Calculated properties

We ran r2SCAN+rVV10 on a wurtzite-phase Ga0.67Sc0.33N(0001) layer between two silver (111) contacts held at the same potential (film: 8 cation layers, single domain, alloy ordering: zigzag minority-cation chains, electrodes: FCC Ag strained to film, interfaces: abrupt) (remark: not checked against measurements) and found that its out-of-plane polarisation at the film centre normalised to the bulk value is 97 %.